DFT results

When monoclinic Rb2CuAgZn2Se4 (No. 12) (uniaxially strained by -0.8% along [100]) is calculated with DFT-r2SCAN, the largest Rb–ligand distance in the first coordination shell is 4.477 Å and the mean lateral strain ε_lat is 0.234 %. When monoclinic RbKAuAs (No. 11) ((010) plane strained biaxially by -1.5%) is calculated with DFT-r2SCAN, the largest Rb–ligand distance in the first coordination shell is 4.234 Å and the (010) out-of-plane strain is 1.576 %. We ran DFT-HSE06 on RbKSb2S4 (C2) (-0.8% biaxial strain in the (001) plane) and found that its largest Rb–ligand distance in the first coordination shell is 3.348 Å and its (001) out-of-plane strain is 0.305 %. We ran DFT-r2SCAN on Rb2AuCuSe2 (C2/m) (+1% uniaxial strain along [001]) and found that its largest Rb–ligand distance in the first coordination shell is 3.727 Å and its mean lateral strain ε_lat is -0.265 %. When monoclinic RbKCaSnO4 (No. 10) ((001) plane strained biaxially by -1.5%) is calculated with DFT-r2SCAN, the largest Rb–ligand distance in the first coordination shell is 2.892 Å and the (001) out-of-plane strain is 0.761 %. When orthorhombic Rb3K3Hg3Te2Se (No. 44) (under 1 GPa pressure) is calculated with DFT-r2SCAN, the largest Rb–ligand distance in the first coordination shell is 4.413 Å and the ΔV/V_0 is -5.094 %. When RbNaMgO2 (C2/c) (+1.5% biaxial strain in the (001) plane) is calculated with DFT-r2SCAN, the largest Rb–ligand distance in the first coordination shell is 3.256 Å and the (001) out-of-plane strain is -1.037 %. We ran DFT-r2SCAN on orthorhombic CsRb3Sr2Ca2As4 (No. 42) and found that its largest Rb–ligand distance in the first coordination shell is 3.513 Å.